Computed values

γ-TiAl [P4/mmm, no. 123]; r2SCAN+SOC (remark: not checked against measurements); ρλ along the a axis at constant λ: 8.44 ×10⁻¹⁶ Ω m²; ρλ along the c axis at constant λ: 10.7 ×10⁻¹⁶ Ω m²; ρλ averaged over directions at constant λ: 9.07 ×10⁻¹⁶ Ω m²
unsupported 3-cation-layer HfO2 (112) slab cleaved from the tetragonal P42/nmc phase, Miller indices referred to a 3.6 × 3.6 × 5.2 Å cell, clean surface, symmetry-constrained; HSE06 on r2SCAN+rVV10 geometries (remark: this method missed its lab check; keeps its phase only while its symmetry is held; the k-mesh can miss a band edge); IE from the bulk valence band edge (two-face mean): 7.31 eV
Mo(CO)6 adsorbed on hydroxylated monoclinic ZrO2(-111), with 4.5 bridging OH per nm², coverage 0.75 per nm², intact; ωB97M-V//r2SCAN+rVV10 (remark: not checked against measurements); Ead (negative values indicate attraction to the surface): -0.76 eV
the third intermediate in the aqueous cleavage of the Si-F bond of Si(OSiH3)3-F (a cluster model of fluorinated SiO2) by water, 3 further explicit waters, in pure water, associative path; at this point: adduct; B3LYP-D4/C-PCM; Si–F_LG distance (LG: leaving group): 1.755 angstrom
AlCl3/TiO2-terminated tetragonal SrTiO3(001) (clean), undissociated, 0.83 molecules/nm²; r2SCAN+rVV10 (remark: partly dissociated, with a bond stretched by over 18%; the real surface's reconstruction is left out); substrate deformation energy E_def,sub: 2.65 eV; adsorbate deformation energy: 3.90 eV; interaction energy of the deformed adsorbate and surface: -10.58 eV; change in nonlocal dispersion energy on adsorption: -0.48 eV; adsorption-induced change in zero-point energy: 0.04 eV; ω_max of the adsorbate (harmonic): 547 cm⁻¹
a-InGaZnO4 model prepared by cooling at 270 K/ps, Zn atom (bonded to 4 O at 1.89 to 2.03 Å), pristine structure from quench run 6; r2SCAN with semicore states (remark: such values missed their lab check; a learned potential made the glass); QCC C_Q for Zn-67: -21.2 MHz
Al on the Si site at the Si-terminated CoSi2(111)/Si-terminated 3C-SiC(111) coincidence interface, solute coverage 1 atom per 1.10 nm², 9:13 coincidence cell, 13.9° rotation, SiC strained 1.5% and 1.5%; r2SCAN (remark: not checked against measurements; an idealized interface, with no sites tried inside the SiC); ΔEFS of a substitutional solute, bulk CoSi2 site to CoSi2 fracture surface (negative if bound): -0.06 eV
amorphous SiO2 with 4.1×10¹⁴ OH/cm², (benzene)(1,3-cyclohexadiene)ruthenium adsorbed on a full inhibitor layer of acetic acid (bound by AcOH + OH* → C2H3O2* + H2O; 3.4 per nm²), 1.45 nm² supercell, gas pressure 10 Pa; transition-state theory on rev-vdW-DF2//r2SCAN+rVV10 (remark: not checked against measurements; one patch of a glass that a learned potential made; the slab has a lower form; with estimated vibrations); common logarithm of the fraction of sites occupied by the intact molecule at equilibrium at 250 °C, disregarding reactions: -8.5
diffusion of the pair of substitutional S and a vacancy on Ni sites along the Σ3 (111)[1-10] symmetric tilt grain boundary in CsCl-type NiAl; RPBE (remark: not checked against measurements; a lower path may exist); energy barrier to migration along [1-10]: 1.81 eV; energy barrier to migration along [11-2]: 1.81 eV; excess migration barrier over bulk for the easiest direction: -0.67 eV; migration barrier in the easiest direction minus the bulk's, plus the segregation energy: -2.19 eV
Cu [Fm-3m, no. 225], solute element Ru at the (111)-oriented free surface, Ru adsorbed on the terrace, one atom every 7.6 Å along the step direction, unreconstructed stepped (332) surface with 11.7 Å wide terraces separated by close-packed, {111}-microfaceted B steps; r2SCAN+rVV10 on rescaled PBEsol geometries (remark: relaxed with another moment than this method's); Ru site moment, m(Ru): 2.3 μ_B
reaction TaCl3I(g) + e⁻ → TaCl2I⁺(g) + Cl(g) + 2e⁻; PBE0-D3(BJ)//ωB97X-D3(BJ) (remark: not checked against measurements); thermodynamic energy threshold E_thr at 0 K: 11.77 eV
rock-salt polymorph of MgO, epitaxial (111) film fully strained on VN, R-3m phase; HSE06 on r2SCAN+rVV10 geometries (remark: not checked against measurements); calculated Eg: 6.97 eV
H2S adsorbed on InP(100)-(2×2), ending in P dimers with one H each, undissociated, 0.72 molecules/nm²; r2SCAN+rVV10 (remark: not checked against measurements); Ead (negative values indicate attraction to the surface): -0.38 eV
bare Co(0001), reaction BuSH → SBu* + H* (by S-H scission; BuSH = butanethiol), 0.84 nm² cell, gas at 10 Pa; transition-state theory on rev-vdW-DF2//r2SCAN+rVV10 (remark: this method missed its lab check on sticking probabilities); log10 of the site-normalized net reaction rate in s⁻¹ at 150 °C, with competing channels neglected: 4.4; log10 of the site-normalized net reaction rate in s⁻¹ at 250 °C, with competing channels neglected: 4.4; log10 of the site-normalized net reaction rate in s⁻¹ at 350 °C, with competing channels neglected: 4.3; log10 of the site-normalized net reaction rate in s⁻¹ at 450 °C, with competing channels neglected: 4.3
complexation equilibrium [Sn(OH)4(H2O)2] + H⁺ + Cl⁻ ⇌ [SnCl(OH)3(H2O)2] + H2O in aqueous medium; r2SCAN-D4/SMD//B3LYP-D4 with 12 explicit outer waters (remark: not checked against measurements, and ωB97M-V/SMD's mean absolute error on binding constants is 1.8 log units); log K at 25 °C: 2.4
amorphous In-Ga oxide (In:Ga = 3:1), O atom (bonded to 2 In and 1 Ga; 3.01 Å from the defect) at an O vacancy (charge 0; the missing O was bonded to 1 In and 2 Ga; nearest metals Ga at 1.5 Å, In at 1.9 Å, Ga at 2.4 Å, Ga at 2.7 Å and Ga at 3.5 Å); LAK on r2SCAN geometries (remark: such values missed their lab check; a learned potential made the glass); C_Q(¹⁷O): 4.44 MHz
β-Ga2O3 (C2/m) with F on 1.67% of the O sites (9.5×10²⁰ cm⁻³), periodic array of neutral dopants, site beside 3 Ga (1 of them tetrahedral), at the undoped r2SCAN lattice, site symmetry m, no spin-orbit coupling; LAK on r2SCAN geometries (remark: not checked against measurements; another form is close in energy, and other methods may prefer it); energy shift of the top of the valence band on doping, with the cores of the host atoms lined up: -0.025 eV; unfolded spectral weight of the valence band maximum: 95 %; F-projected weight of the valence-band edge: 0.1 %; doping-induced conduction band edge shift (aligned at the host cores): -0.085 eV; spectral weight retained by the conduction band edge: 99 %; fluorine character of the conduction band edge: 0.5 %
gas-phase reaction Nb(N(CH3)2)5 → Nb(CH3NCH2)(N(CH3)2)3 + HN(CH3)2; transition-state theory on ωB97M(2)//PBE0-D3(BJ) with Lindemann falloff (remark: the same calculation in ωB97M-V missed its lab check on main-group rates); base-10 logarithm of the reaction rate constant in s⁻¹ at 300 °C in N2 at 100 Pa: 1.4
pristine W(110), reaction [C8H20NSi]* + HfCp(NMe2)3 → NMe2* + [C8H20NSi]Hf(C5H5)(NMe2)2* (HfCp(NMe2)3 = (cyclopentadienyl)tris(dimethylamido)hafnium) at a full inhibitor layer of butyl(dimethylamino)dimethylsilane (bound by SiMe2(nBu)(NMe2) → SiC8H20N* + ½ H2; 2.0 per nm²), 1.48 nm² supercell, gas pressure 10 Pa; transition-state theory on rev-vdW-DF2//r2SCAN+rVV10 (remark: not checked against measurements; a structure isn't fully relaxed; from a constrained structure, not a true saddle; with estimated vibrations); log10 of the forward rate constant from the adsorbed state (s⁻¹) at 250 °C: -36.2
gas-phase reaction [InCl2(SMe)]2 → 2 InCl2(SMe); a collision-limit estimate on r2SCAN-D4//PBE0-D3(BJ) (remark: not checked against measurements); upper-limit estimate of log10(k∞ / s⁻¹) at T = 200 °C: 1.1; upper-limit estimate of log10(k∞ / s⁻¹) at T = 300 °C: 4.4; upper-limit estimate of log10(k∞ / s⁻¹) at T = 400 °C: 6.7
adsorbate-free anatase TiO2(101), ordered monolayer of the carboxylic acid C9H18O2 (R-COOH → RCOO* + H*, R = octyl, H* on a surface anion), grafting density 2.58 molecules/nm², 1 per simulation cell; optB88-vdW on rev-vdW-DF2 geometries (remark: this kind of calculation missed its lab check; such changes were mostly too negative); surface-dipole contribution to the work function change on coating (vacuum-level step, no band bending): -1.34 eV
H-terminated Ge(111) (one H per top Ge atom) with 7.2 H per nm² replaced by I, reaction H(surface) + HI(g) → I(surface) + H2(g), surface unit cell of 1.25 nm²; rev-vdW-DF2//r2SCAN+rVV10 (remark: r2SCAN+rVV10 missed its lab check on metals); ΔEr averaged over coverage from 0 to this value: -0.83 eV; ΔEr averaged over the coverage interval starting at 4.8 nm⁻² and ending at this coverage: -0.59 eV
Hf2 Ni1 [I4/mcm, no. 140], r2SCAN lattice parameters and atomic positions; PBEsol + Boltzmann transport with a constant mean free path (remark: not checked against measurements); Δρ⊥/ρ0 (orbital, averaged over three axes, Bλ = 100 T·nm): 4.5 %; Δρ⊥/ρ0 (orbital, averaged over three axes, Bλ = 1000 T·nm): 120 %; three-axis-averaged longitudinal orbital magnetoresistance at Bλ = 100 T·nm: 2.4 %; three-axis-averaged longitudinal orbital magnetoresistance at Bλ = 1000 T·nm: 42 %
P42/mnm phase of SnO2 in which molybdenum substitutes for 2.08% of the tin atoms (5.7×10²⁰ dopants per cm³), periodically repeated neutral dopants, lattice constants fixed at the undoped r2SCAN values, no SOC; TASK on r2SCAN geometries (remark: not checked against measurements); electron–dopant scattering potential (rms matrix element × cell volume) for states 0.57 Å⁻¹ apart and 1.07 eV from the band edge: 82 eV Å³